Within transition-state theory on rev-vdW-DF2//r²SCAN+rVV10, the reaction O-MoCl4* + H2O2 → O-MoCl3(OOH)* + HCl (co-reactant's ligand exchange; following O-H* + MoCl5 → O-MoCl4* + HCl; the grafted Mo is bonded to one O of the surface) on SiO<sub>2</sub>(101) surface (α-cristobalite) bearing 4.9 OH/nm² as single silanols (1.63 nm² cell) (remark: r2SCAN+rVV10 missed its lab check on barriers; a lower path may exist; the products lie above the transition state; the saddle may be that of another motion) is found to have a log10 of the rate of crossing the barrier in s⁻¹ (from the gas at 1 Torr, per free site, 200 °C) of 4.1, a log10 of the rate of crossing the barrier in s⁻¹ (from the gas at 1 Torr, per free site, 300 °C) of 3.7, a log10 of the rate of crossing the barrier in s⁻¹ (from the gas at 1 Torr, per free site, 400 °C) of 3.4, a log10 of the rate constant of crossing the barrier in s⁻¹ (from the adsorbed state, 100 °C) of 4.7, a log10 of the rate constant of crossing the barrier in s⁻¹ (from the adsorbed state, 200 °C) of 6.6 and a log10 of the rate constant of crossing the barrier in s⁻¹ (from the adsorbed state, 300 °C) of 7.9.